Q: What does r²SCAN give for Hf$_{3}$Ni$_{8}$Cu (R3m, No. 160)?
A: The reflectance at 450 nm is 56 %, the reflectance at 550 nm is 61 %, the reflectance at 633 nm is 65 % and the reflectance at 650 nm is 66 %.

Task: estimate the r²SCAN result for BaCu$_{3}$In$_{2}$ (Cmcm, No. 63).
Answer: reflectance at 450 nm 57 %, reflectance at 550 nm 60 %, reflectance at 633 nm 64 % and reflectance at 650 nm 64 %

Task: estimate the r²SCAN result for La$_{2}$Pt$_{3}$CuGe$_{4}$ (P$\bar{4}$m2, No. 115).
Answer: reflectance at 450 nm 43 %, reflectance at 550 nm 44 %, reflectance at 633 nm 48 % and reflectance at 650 nm 50 %

Q: What does r²SCAN give for Zr$_{2}$Zn$_{2}$Al (P4/mbm, No. 127)?
A: The reflectance at 450 nm is 50 %, the reflectance at 550 nm is 56 %, the reflectance at 633 nm is 54 % and the reflectance at 650 nm is 54 %.

Task: estimate the r²SCAN result for LaAuGa$_{3}$ (I4mm, No. 107).
Answer: reflectance at 450 nm 55 %, reflectance at 550 nm 58 %, reflectance at 633 nm 61 % and reflectance at 650 nm 61 %

Q: What does r²SCAN give for ScHfAu$_{2}$Ga$_{2}$ (P$\bar{6}$m2, No. 187)?
A: The reflectance at 450 nm is 44 %, the reflectance at 550 nm is 52 %, the reflectance at 633 nm is 55 % and the reflectance at 650 nm is 55 %.

Q: What does r²SCAN give for AgSb (C2/m, No. 12)?
A: The reflectance at 450 nm is 55 %, the reflectance at 550 nm is 51 %, the reflectance at 633 nm is 49 % and the reflectance at 650 nm is 50 %.

Task: estimate the r²SCAN result for Ni$_{3}$Zn$_{2}$Ge (P$\bar{3}$m1, No. 164).
Answer: reflectance at 450 nm 41 %, reflectance at 550 nm 44 %, reflectance at 633 nm 49 % and reflectance at 650 nm 50 %